DFT results

[MACE-MPA-0 (machine-learned potential)] GaB2P3 (space group P3m1, No. 156) (remark: without LO-TO splitting): highest-frequency Γ mode without LO–TO splitting = 562 cm-1